{"formula": "hexagonal delafossite CuScO2", "case": "carbon on the oxygen site", "xc": "r2SCAN with HSE06 band edges", "remark": "further charges may be stable", "zero-phonon line for electron capture in charge state 0 [eV]": 1.92, "lattice relaxation energy for electron capture by the 0 charge state [eV]": 0.56, "average phonon energy ⟨ħω⟩ for electron trapping at a defect of charge 0 [meV]": 57, "lower-bound Huang-Rhys factor for capture of an electron by the defect with charge 0": 9.8, "classical electron capture barrier ΔE_b (initial charge 0) [eV]": 0.83, "PL band maximum ħω_max for radiative capture of a CBM electron in charge state 0 [eV]": 1.36}
{"formula": "monoclinic ZrO2", "sg": "P21/c", "case": "Mg on Zr's site next to interstitial H", "xc": "HSE06", "transition level (-1/-3) above E_v [eV]": 4.56, "transition level (-1/-3) below E_c [eV]": 0.65}
{"formula": "Ti4Cu2O", "sg": "Fd-3m", "case": "neutral O vacancy, O-rich", "xc": "r²SCAN", "defect formation enthalpy ΔH_f [eV]": 6.35}
{"formula": "Sc2MgPd4Al(101) slab", "sg": "P4/mmm, No. 123", "case": "terminated by half a layer of Pd, with MgAl, 2 Pd and 2 Sc beneath", "xc": "r²SCAN", "work function φ [eV]": 4.05}
{"formula": "C4H4CdN4O6", "sg": "P2_1/c, No. 14", "xc": "r2SCAN+rVV10", "exfoliation energy normalised by in-plane area [meV Å⁻²]": 21.7, "exfoliation energy E_exf [meV/atom]": 38, "exfoliation energy without layer relaxation [meV Å⁻²]": 28.9, "ionisation energy I of the free-standing layer [eV]": 7.11, "electron affinity of the monolayer [eV]": 4.60}
{"formula": "Ag2In2TeSe3", "sg": "C2", "case": "F on Se's site, site 4c at 0.25 0.27 0.74", "xc": "r2SCAN+rVV10 with HSE06 band edges", "donor level (+1/0) above E_v [eV]": 0.92, "donor level (+1/0) below E_c [eV]": 0.01}
{"formula": "zinc-blende AlAs", "case": "diffusion of interstitial manganese, +2 charge state, unpaired electrons: 5", "xc": "r²SCAN", "3D migration barrier [eV]": 0.90}
{"formula": "SrB2S4", "sg": "P2_1/c, No. 14", "case": "sulfur-on-boron antisite, Wyckoff 4e, x = 0.27, y = 0.73, z = 0.82", "xc": "DD-RSH-CAM", "remark": "further charges may be stable", "triple donor level (+3/+2) above E_v [eV]": 0.72, "triple donor level (+3/+2) below E_c [eV]": 3.76, "double donor level (+2/+1) above E_v [eV]": 1.15, "double donor level (+2/+1) below E_c [eV]": 3.34, "donor level (+1/0) above E_v [eV]": 1.19, "donor level (+1/0) below E_c [eV]": 3.30}
{"formula": "Zr3C2O(10-1) slab", "sg": "C2/m, No. 12", "case": "Zr3C2O-terminated, with Zr3C2O beneath", "xc": "r²SCAN", "outward displacement of the outermost C atoms relative to the slab centre [Å]": 0.01, "outward displacement of the outermost O atoms relative to the slab centre [Å]": -0.03}
{"formula": "zinc-blende InAs", "sg": "F-43m, No. 216", "case": "lead on the indium site", "xc": "HSE06", "donor level (+1/0) above E_v [eV]": 0.43, "donor level (+1/0) below E_c [eV]": 0.00}
{"formula": "Ta2Sb2S7", "sg": "Imm2, No. 44", "case": "antimony vacancy, growth conditions most conducive to defect formation", "xc": "r2SCAN+rVV10 with HSE06 band edges", "remark": "further charges may be stable", "energy of formation for net charge -1 with the electron chemical potential at the VBM [eV]": 0.89}
{"formula": "YCoO3", "sg": "Pnma, No. 62", "case": "cobalt vacancy", "xc": "r2SCAN with HSE06 band edges", "remark": "further charges may be stable", "luminescence band width at 300 K for capture of an electron by the defect with charge -2 [eV]": 0.46}
{"formula": "diamond cubic Si", "sg": "Fd-3m, No. 227", "case": "complex of a carbon substitutional and interstitial fluorine", "xc": "r²SCAN", "metastable donor level (+1/0) above E_v [eV]": 0.69, "metastable acceptor level (0/-1) above E_v [eV]": 0.51}
{"formula": "Hg3ZnS4", "sg": "P-43m", "case": "(110) surface, ending in S over 2 Hg, from the bulk band edges", "xc": "HSE06", "ionization potential (IP) [eV]": 6.35}
{"formula": "Ga2O3", "sg": "Pbcn, No. 60", "case": "oxygen vacancy, 4c site (0, 0.95, 0.25), most favorable growth conditions for this defect", "xc": "r2SCAN with HSE06 band edges", "formation energy with the Fermi level at midgap [eV]": -0.88}
{"formula": "ordered Hf0.5Zr0.5O2", "sg": "Pc, No. 7", "case": "complex of lanthanum on the hafnium site and tungsten on the hafnium site, long-range-ordered alloy", "xc": "r²SCAN", "remark": "some electrons of La_Hf–W_Hf(-5) may be the host's own; La_Hf–W_Hf(-5) may not be converged; some electrons of W_Hf(-4) may be the host's own", "pair binding energy ((La_Hf-W_Hf)^-5 formed from La_Hf^-1 + W_Hf^-4, positive means attraction) [eV]": 0.14}
{"formula": "Cu2ZnGeTeS3(010) slab", "sg": "Cm, No. 8", "case": "Cu-terminated, with S beneath, from the bulk band edges", "xc": "HSE06", "electron affinity (EA) [eV]": 4.82}
{"formula": "La5P4Se(011) slab", "sg": "Immm, No. 71", "case": "terminated by half a layer of Se, with La beneath", "xc": "r2SCAN+rVV10", "work function φ [eV]": 3.14}
{"formula": "Sb3O4Cl(210) slab", "sg": "P2/c, No. 13", "case": "SbOCl-terminated, with Sb beneath", "xc": "r²SCAN", "outward displacement of the outermost Sb atoms relative to the slab centre [Å]": 0.15, "outward displacement of the outermost Cl atoms relative to the slab centre [Å]": 0.06, "outward displacement of the outermost O atoms relative to the slab centre [Å]": -0.09}
{"formula": "wurtzite GaN", "sg": "P6_3mc, No. 186", "case": "bismuth on the gallium site", "xc": "HSE06", "remark": "further charges may be stable", "luminescence band width at 300 K for capture of an electron by the defect with charge +2 [eV]": 0.56}
{"formula": "wurtzite AlN", "case": "complex of hafnium on the aluminum site and titanium on the aluminum site", "xc": "r²SCAN", "pair binding energy ((Hf_Al-Ti_Al)^+2 formed from Hf_Al^+1 + Ti_Al^+1, positive means attraction) [eV]": -0.50, "pair binding energy ((Hf_Al-Ti_Al)^+1 formed from Hf_Al^+1 + Ti_Al^0, positive means attraction) [eV]": 0.27, "pair binding energy ((Hf_Al-Ti_Al)^0 formed from Hf_Al^0 + Ti_Al^0, positive means attraction) [eV]": 1.06, "pair binding energy ((Hf_Al-Ti_Al)^-1 formed from Hf_Al^0 + Ti_Al^-1, positive means attraction) [eV]": 1.07}
{"formula": "YOF", "sg": "Pnma, No. 62", "case": "nickel on the yttrium site", "xc": "DD-RSH-CAM", "donor level (+1/0) above E_v [eV]": 0.48, "donor level (+1/0) below E_c [eV]": 8.03, "acceptor level (0/-1) above E_v [eV]": 2.19, "acceptor level (0/-1) below E_c [eV]": 6.32, "double acceptor level (-1/-2) above E_v [eV]": 7.28, "double acceptor level (-1/-2) below E_c [eV]": 1.23}
{"formula": "ordered Hg0.5Cd0.5O", "sg": "R-3m, No. 166", "xc": "r2SCAN with HSE06 band edges", "p-type Fermi-level pinning energy relative to the valence band maximum [eV]": 0.07, "n-type doping limit below the CBM [eV]": -1.08}
{"formula": "ZrGe0.75Si0.25", "sg": "Pnma, No. 62", "case": "random substitutional alloy", "xc": "r²SCAN", "avg. NN spacing (Zr–Ge) [Å]": 2.83, "avg. NN spacing (Zr–Si) [Å]": 2.81, "average first-neighbour Ge–Ge interatomic distance [Å]": 2.63, "avg. NN spacing (Ge–Si) [Å]": 2.57, "average first-neighbour Si–Si interatomic distance [Å]": 2.50}